DFT results

linear response in PBEsol run on OsTi2 (No. 63) finished: λ_e-ph = 0.42
r2SCAN+rVV10 run on Li3NaI4 (No. 29) finished: lowest Γ-point optical vibrational wavenumber = 18 cm-1, highest Γ-point phonon frequency including LO–TO splitting = 336 cm-1
r2SCAN run on InNdBaO4 (No. 63) finished: heat of formation = -2.79 eV per atom
r2SCAN+rVV10 run on NaAlS2 (Pna21) finished: total (electronic + ionic) dielectric constant = 6.8
PBEsol, with HSE06's band energies run on SmLiSe2 (No. 166), carriers: both finished: n-type density-of-states effective mass from HSE06 bands = 1.03 mₑ, hole mobility μ_h along the most favorable axis, calculated with full matrix elements = 50 cm² V⁻¹ s⁻¹, μ_p in the basal plane of a uniaxial (tetragonal, trigonal or hexagonal) crystal = 13 cm² V⁻¹ s⁻¹, mobility of holes in the c direction for tetragonal, trigonal or hexagonal symmetry = 50 cm² V⁻¹ s⁻¹, p-type weighted mobility μ_p(m_d*/m_0)^(3/2) = 34 cm² V⁻¹ s⁻¹, hole momentum relaxation time = 10 fs
r2SCAN, averaged at 300 K run on Sn2K2O3 (No. 59) finished: direction-averaged hole mass = 0.27 mₑ
r2SCAN run on β-TeO3 finished: electron Fröhlich coupling constant α = 1.48, large electron polaron binding energy = 105.6 meV, Fröhlich α_h = 4.49, large hole polaron binding energy = 335.7 meV, mode-averaged longitudinal polar-optical phonon energy = 70 meV, optical dielectric constant entering the Fröhlich polaron model = 4.54
r2SCAN run on Na3BN2 (No. 71) finished: total (electronic + ionic) dielectric constant = 9.4
PBE run on Ta2B2O11C2 (No. 8) finished: heat of formation = -2.18 eV per atom
r2SCAN+rVV10, averaged at 300 K run on schafarzikite-type ZnSb2O4 finished: direction-averaged hole mass = 2.34 mₑ
HSE06 run on Hg2Li2Te3 (No. 44) finished: computed VBM–CBM gap = 1.22 eV
r2SCAN+rVV10 run on vacancy-ordered double perovskite K2TiCl6 (Fm-3m) finished: magnetization M = 0.00 Bohr magnetons per atom